* first transition state in the aqueous cleavage of the Si-Sb bond of SiH2(OH)-SbH2 (a cluster model of antimony-doped silicon) by HF2⁻ with NH4⁺, 3 further explicit waters, etchant at 1 mol/L, its parts already together, associative path; at this point: Si-F forms: ωB97M-V/SMD//B3LYP-D4 WBI(Si–Sb_leaving) 0.97, IAO-derived charge of the silicon center 0.85 e, intrinsic atomic orbital (IAO) charge of the departing antimony 0.16 e, Wiberg bond index of the forming Si–F bond 0.15